Formula & Symmetry & System & Method & Magnetic moment [μB per atom] \\
\hline
orthorhombic MnOTe & Imm2, orthorhombic & (001)-plane biaxial strain: +1% & GGA-PBEsol & 0.00 \\